Calculated properties

Calculations on YFeGa (space group P4/nmm) (+2% biaxial strain in the (110) plane, other dimensions held) with rMS-RPBEl yield a theoretical electronic band gap of 0.00 eV.